Simulation summary

## Cu3AsTe4 (1 1 0) surface [I-42m, no. 121]
r²SCAN results
surface energy γ: 0.32 J/m²

## YSeF [P63/mmc, no. 194]
HSE06 results
calculated Eg: 2.71 eV